compound; space group; system; functional; Seebeck coefficient α (no doping, 600 K) [μV K⁻¹]
trigonal CuScTe2; P3m1; temperature: 600, bands: hse06; Boltzmann transport at a constant relaxation time (r²SCAN's bands fitted to HSE06's, with spin-orbit coupling); 165
rhombohedral Y2SiCl2; R-3m; temperature: 600, bands: hse06; Boltzmann transport at a constant relaxation time (r²SCAN's bands fitted to HSE06's, with spin-orbit coupling); -222
triclinic Hg5O2; P-1; temperature: 600; a constant relaxation time in r²SCAN; -30
orthorhombic Cu2ZnGeTe4; Pmm2; temperature: 600; a constant relaxation time in r²SCAN with spin-orbit coupling; -21